Compound	Symmetry	System	Method	Remark	Result
Ir₄Rh₂Co₂Al₇Ga	C2/m, No. 12	near configuration	HISS	doubtful: it includes the strain energy of another functional's geometry	binding energy E_b of the defect pair (negative for attraction) -0.002 eV
CaSb₂O₄	C2/m, No. 12	-	DFT (r2SCAN)	doubtful: it relaxed to a cell whose proportions differ from the given one's by over 8%	ΔE_f -1.96 eV atom⁻¹
calcium tungsten oxide (CaWO₄)	C2/c, No. 15	Mg substitutional on Ca, 1 of 4 replaced	r²SCAN+D3(BJ)-ATM	-	energy of substitution 2.30 eV
hafnium titanium bismuth phosphide (HfTi₃Bi₂P₂)	P3m1, No. 156	(112̄0) surface plane, 3.7 Å thick film	DFT-PBEsol	-	workfunction 4.57 eV
HfPt4S4Se6	Cm	-	DFT (LDA)	-	computed largest energy gap near the Fermi level 0.327 eV; computed HOMO-LUMO gap 0.327 eV
Al3PAsSb	C2221	(110) surface, 11.0 Å film	hybrid DFT (HSE06)	-	CBM depth below vacuum 3.88 eV
intermetallic MnFe₂Ni₃	P4/mmm, No. 123	(101) surface plane, 7.2 Å thick film	DFT (r2SCAN)	doubtful: it includes the strain energy of another functional's geometry	surface formation energy 2.31 J/m2
YRhPdIn	F-43m	(110) surface, 7.0 Å film	HISS	-	computed E_gap 0.00 eV
lithium magnesium iridium oxide (Li₂MgIrO₄)	P2/m, No. 10	-	HSEsol	-	max. atomic spin moment m_s 0.683 μ_B
Ba3SrO8	Immm	-	r²SCAN+D3(BJ)	doubtful: the cell and its end members may not have kept one structure	excess enthalpy over a mechanical mixture of I4/mmm BaO₂ and I4/mmm SrO₂ 14.59 meV/atom
zirconium indium nitride (Zr₄InN₃)	P6₃/mmc, No. 194	neutral N vacancy (site 1 of 2), vs. pure elements, 48 atoms/cell	DFT (r2SCAN)	-	E_form 3.79 eV
intermetallic SrAu₃	R3̄m, No. 166	(112̄0) surface plane, 4.7 Å thick film	AM05	-	surface formation energy 0.98 J/m2
MgRuAs	Pnma	neutral As vacancy, 24-atom cell, from the pure elements	r²SCAN+SOC	doubtful: it includes the strain energy of another functional's geometry	E_form 2.88 eV
intermetallic Au₄Cu₅Zn	C2/m, No. 12	(110) surface plane, 11.2 Å thick film	hybrid DFT (HSE06)	-	workfunction 4.60 eV
B3N2P	I-4m2	(100) surface, 8.3 Å film	rev-vdW-DF2	doubtful: it includes the strain energy of another functional's geometry	surface formation energy 1.46 J/m2
La5Pb3C	P63/mcm	P substituting for C, 1 in 4	DFT (r2SCAN)	-	electronic density of states near the Fermi level (within about 0.4 eV) 0.698 states/eV per atom
intermetallic Mo₂Pd₃	I4/mmm, No. 139	-	DFT-PBEsol	-	cell volume per atom 14.7 Å³/atom
LaRhAsO	P4/nmm	Si substituting for As, 1 in 8	DFT (r2SCAN)	-	electronic density of states near the Fermi level (within about 0.4 eV) 0.400 states/eV per atom
intermetallic Mg₈MnNi₁₅	R3̄m, No. 166	-	HISS	doubtful	spin polarisation near the Fermi level 12.48 %
Li2SO4	Cmcm	-	HISS	-	computed largest energy gap near the Fermi level 9.438 eV; computed HOMO-LUMO gap 9.438 eV
intermetallic Ca₂CuGa₃Al₄	C222, No. 21	In substitutional on Ga (5-fold site), 1 of 9 replaced	DFT-PBEsol	-	energy of substitution 0.58 eV
NiPS	Pca2₁, No. 29	-	optB88-vdW	-	electronic density of states near the Fermi level (within about 0.4 eV) 0.576 states/eV per atom
zirconium titanium nitride (ZrTi₃N₂)	Amm2, No. 38	neutral Ti-on-Zr antisite, 24 atoms per supercell	DFT (r2SCAN)	-	electronic density of states near the Fermi level (within about 0.4 eV) 0.495 states/eV per atom
intermetallic MgSc₃Ni₂	P4/mmm, No. 123	(110) surface plane, 6.7 Å thick film	r²SCAN+rVV10	doubtful	electronic density of states near the Fermi level (within about 0.2 eV) 0.719 states/eV per atom